zinc blende indium monophosphide; r2SCAN; magnetization M 0.00 μ_B/atom
Au3In (Pmmn); PBEsol; magnetization M 0.00 μ_B/atom
Zn2SnGeP4 (I-4); r2SCANh; magnetization M 0.00 μ_B/atom
ScTa<sub>4</sub>C<sub>5</sub> (No. 87); r2SCAN; magnetization M 0.00 μ_B/atom
Cu<sub>2</sub>InAlSeS<sub>3</sub> (No. 1); r2SCAN; magnetization M 0.00 μ_B/atom
Li<sub>2</sub>Sn<sub>2</sub>Se<sub>3</sub> (No. 12); r2SCAN+rVV10; magnetization M 0.00 μ_B/atom
germanium ditelluride (GeTe<sub>2</sub>) (No. 122); r2SCAN+rVV10; magnetization M 0.00 μ_B/atom
CsPrHgSe<sub>3</sub> (No. 63); HSEsol (remark: 4f moments left out); magnetization M 0.00 μ_B/atom
BeZnGe2Sb4 (I-42m); HSE06; magnetization M 0.00 μ_B/atom
Y<sub>2</sub>ZnS<sub>4</sub> (No. 62); r2SCAN; magnetization M 0.00 μ_B/atom
Ag<sub>2</sub>ZnSiTe<sub>4</sub> (No. 121); r2SCAN+rVV10; magnetization M 0.00 μ_B/atom
YCoGa<sub>2</sub> (No. 65); r2SCAN+rVV10; magnetization M 0.00 μ_B/atom
Sc<sub>4</sub>Ni<sub>3</sub>Ga (No. 229); r2SCAN; magnetization M 0.00 μ_B/atom
SbPOF<sub>8</sub> (No. 14); HSE06+D3; magnetization M 0.00 μ_B/atom
Mn<sub>3</sub>Al<sub>2</sub>B<sub>2</sub> (No. 10); r2SCAN; magnetization M 0.00 μ_B/atom
NaBa<sub>3</sub>In (No. 63); r2SCAN+rVV10; magnetization M 0.00 μ_B/atom